PBE run on CaPd5 (P6/mmm), +1.5% shear strain between [11-20] and [0001] finished: density of states within about 0.2 eV of the Fermi energy = 0.849 states/eV per atom
PBE run on VZrS2Se2 (P3m1), on the lattice of HfZrS2Se2 finished: density of states within about 0.2 eV of the Fermi energy = 0.545 states/eV per atom, degree of spin polarisation around E_F = 82.96 %, maximum site-projected spin moment = 1.649 Bohr magnetons
rev-vdW-DF2 run on MoTe₄Zr (P2/m) finished: density of states within about 0.2 eV of the Fermi energy = 0.707 states/eV per atom
r²SCAN run on Al₂Ge₂Te₅ (P-3m1) (remark: doubtful) finished: density of states within about 0.2 eV of the Fermi energy = 0.104 states/eV per atom
r²SCAN run on HIV (P6₃/mmc) finished: density of states within about 0.2 eV of the Fermi energy = 0.782 states/eV per atom, degree of spin polarisation around E_F = 100 %, maximum site-projected spin moment = 2.619 Bohr magnetons
PBE run on N₅Nb₄ (I4/m), biaxially strained by -4.5% in the (100) plane finished: density of states within about 0.2 eV of the Fermi energy = 0.239 states/eV per atom, E_strain = 105.7 meV atom⁻¹, average in-plane normal stress (+ tensile, − compressive) = -35.14 GPa
r²SCAN run on NbSe2, sheet, +1% uniaxial strain in its plane, at right angles to a shortest lattice vector finished: density of states within about 0.2 eV of the Fermi energy = 0.903 states/eV per atom
PBEsol run on hexagonal close-packed Os, 5 GPa finished: density of states within about 0.2 eV of the Fermi energy = 0.572 states/eV per atom, mean Fermi speed = 8.173 10⁵ m/s
PBEsol+D3 run on Be₂CLi₂Te (P4mm), 20 GPa finished: density of states within about 0.2 eV of the Fermi energy = 0.165 states/eV per atom
PBE run on PbReSe4 (P3m1), at 0.5 GPa finished: density of states within about 0.2 eV of the Fermi energy = 0.733 states/eV per atom, degree of spin polarisation around E_F = 20.40 %, maximum site-projected spin moment = 0.762 Bohr magnetons
PBEsol run on GeSeTh (I4/mmm), uniaxial [100] strain of +1.2% (remark: doubtful) finished: density of states within about 0.2 eV of the Fermi energy = 0.197 states/eV per atom
r²SCAN run on CNVZr (P4/mmm), keeping the ZrNbCN lattice finished: density of states within about 0.2 eV of the Fermi energy = 0.443 states/eV per atom, mean Fermi speed = 4.479 10⁵ m/s, degree of spin polarisation around E_F = 50.62 %
PBEsol run on TiVO4 (Cmmm), +1% uniaxial strain along [001], other dimensions held finished: density of states within about 0.2 eV of the Fermi energy = 0.495 states/eV per atom, degree of spin polarisation around E_F = 98.76 %, maximum site-projected spin moment = 0.743 Bohr magnetons, E_strain = 1.517 meV atom⁻¹, axial stress under uniaxial loading (tensile positive) = 4.789 GPa
r²SCAN run on Ti5Al2C3 (R-3m) finished: density of states within about 0.2 eV of the Fermi energy = 0.308 states/eV per atom
optB88-vdW run on HfZrN2 (P-6m2) finished: density of states within about 0.2 eV of the Fermi energy = 0.267 states/eV per atom
PBE run on PdAu (R-3m), +0.8% biaxial strain in the (0001) plane finished: density of states within about 0.2 eV of the Fermi energy = 0.661 states/eV per atom, mean Fermi speed = 4.915 10⁵ m/s, E_strain = 1.459 meV atom⁻¹, average in-plane normal stress (+ tensile, − compressive) = 1.685 GPa